DFT results

orthorhombic Sn2BaO3 (Pca21), neutral Sn-site vacancy (site 2 of 2), 24-atom cell by sX-LDA -> calculated widest gap in the density of states around EF 1.339 eV, calculated E_gap (HOMO-LUMO) 0.026 eV
monoclinic Pb2CaSrTe4 (P2/m), Sn at the Pb position (site 1 of 2), 1 in 8 by PBEsol -> energy of substitution 0.3 eV